{"compound": "Zr2Co", "space_group": "I4/mcm", "method": "r²SCAN+rVV10", "Zr spin moment [μB]": 0.00, "Co spin moment [μB]": 0.82}
{"compound": "C15 ZrZn2", "space_group": "Fd-3m", "method": "B3LYP", "Zr spin moment [μB]": 0.65}
{"compound": "ZrAu2", "space_group": "I4/mmm", "method": "PBEsol", "Zr spin moment [μB]": 0.00}
{"compound": "B2 ZrCo", "space_group": "Pm-3m", "method": "r2SCAN", "Zr spin moment [μB]": 0.22, "Co spin moment [μB]": 1.50}